First-principles data

When 1L-GaSe supported on Al(100) is calculated with r²SCAN+rVV10, the unrelaxed work of separation is 0.272 J/m², the spacing is 3.55 Å, the work function of the contact is 4.43 eV and the change of vacuum level on adding the sheet is -0.0794 eV.
When Li2SiS3 (Cmc21) is calculated with r2SCAN, the shear modulus is 19 GPa and the Young's modulus is 49 GPa.
We ran r²SCAN with HSE06 band edges on the Si(100)/ErAs interface (remark: this method failed a lab check: a barrier's change between two nitrides or other such compounds on Si or Ge; 4f levels left out) and found that its electron barrier is 0.237 eV and its hole barrier is 0.882 eV.
We ran r²SCAN+rVV10 on the Pm-3m BaZrO3(110)/P42/nmc HfO2(100) interface and found that its work of separation is 1.94 J/m², its shortest distance across is 2.01 Å and its interface dipole is 0.0293 eV.
When the Pm-3m CsBr(100)/C2/m Ga2O3(100) interface is calculated with r²SCAN+rVV10, the work of separation is 0.236 J/m², the shortest distance across is 3.43 Å and the interface dipole is -0.493 eV.
We ran r²SCAN+rVV10 on the Fm-3m Ag(110)/C2/c LaNbO4(010) interface (remark: this method failed a lab check: work of separation) and found that its work of separation is 0.631 J/m².
When the I4/mcm Fe2B(001)/Fm-3m TiC(100) interface is calculated with r²SCAN+rVV10, the work of separation is 3.69 J/m², the shortest distance across is 1.67 Å and the contact potential is 0.777 eV.
When 4H-SiC with an Al0.6Hf0.4O1.03N0.44 overlayer is calculated with dielectric-dependent PBE0 (remark: a learned potential made the glass), the theoretical insulator gap is 5.03 eV.
When P-6m2 TaN(10-10) on P212121 KAs(001) is calculated with r²SCAN+rVV10, the shortest distance across is 2.96 Å and the interface dipole is 3.35 eV.
When 1L-MoS2 supported on Mo(100) is calculated with r²SCAN+rVV10 (remark: the sheet didn't stay whole), the unrelaxed work of separation is 2.45 J/m², the spacing is 1.96 Å, the work function of the contact is 3.90 eV and the change of vacuum level on adding the sheet is 0.921 eV.
We ran r²SCAN+rVV10 on the C2/m Sb2AsS2(20-1)/Fm-3m NaCl(110) interface and found that its work of separation is 0.384 J/m², its shortest distance across is 2.98 Å and its interface dipole is -0.0803 eV.
When the CdTe(001)/Sb interface is calculated with r2SCAN, the interface energy is 0.592 J/m².
When R-3m KTbS2(10-14)/P3221 SiO2(10-10) is calculated with r²SCAN+rVV10 with HSE06 band edges (remark: 4f levels left out), the valence offset (film less substrate) is 2.50 eV and the conduction offset (film less substrate) is -2.23 eV.
When a vertical HfS3/phosphorene heterostructure of monolayers is calculated with r²SCAN+rVV10, the binding energy is 17.4 meV/Å², the spacing is 3.46 Å and the interface dipole is -0.0939 eV.
We ran r²SCAN+rVV10 with HSE06 band edges on P63/mmc WS2(0001) on P63mc CdSe(10-10) and found that its valence offset (film less substrate) is 0.524 eV and its conduction offset (film less substrate) is 0.570 eV.
When Fd-3m ZnFe2O4(110)/Fddd SrN6(011) is calculated with r²SCAN+rVV10 with HSE06 band edges, the valence offset (film less substrate) is 0.867 eV and the conduction offset (film less substrate) is -1.16 eV.